## hexagonal In2Ag3Ge (space group P6/mmm)
HISS results
theoretical band gap: 0.00 eV